Formula & Symmetry & Theory & Mass density [g cm⁻³] & Decomposition energy (negative if stable) [meV atom⁻¹] & E$_{coh}$ per atom [eV/atom] & experiment \\
\hline
MnFe$_{2}$SiO$_{6}$ & #2 & GGA-PBE & 4.44 & 70 & 5.43 & - \\
KAgO & #63 & r²SCAN & 4.34 & 103 & 2.97 & KAgO (tetragonal, I-4): density 4.01 g/cm³ (directly measured density) \\